Task: estimate the PBEsol ΔSCF on r2SCAN+rVV10 geometries result for a Zn atom (bonded to 2 C, and to O and Hf of the surface) of intact adsorbed ZnMe2 on hydroxyl-covered monoclinic HfO2(-111) with OH densities of 2.3 nm⁻² (terminal) and 2.3 nm⁻² (bridging) (θ = 0.76 nm⁻²) (remark: its lab check passed, but had no case like this; its calibration, in a metal, may not carry over).
Answer: core-level Zn 2p3/2 binding energy (from the vacuum level of the adsorbate-free surface, calibrated to one measured line) 1026.71 eV

Q: What does HSE06 give for the F–Al complex (F_O–Al_Si) in hafnon (HfSiO4) (charge -1, spin 1/2, about Cs symmetry, nucleus: O with 1 Si at 1.60 Å and 2 Hf at 2.18 to 2.19 Å, 2.18 Å from the atom with the most spin, mean of 2 alike) (remark: this charge is never the stable one)?
A: The isotropic ¹⁷O hyperfine coupling a is 7.66 MHz, the axial ¹⁷O hyperfine coupling b (A∥ = a + 2b) is -1.76 MHz, the net spin on the atom (in its Voronoi cell) is 0.047 electrons and the net s spin on the atom (in its PAW sphere) is -0.001 electrons.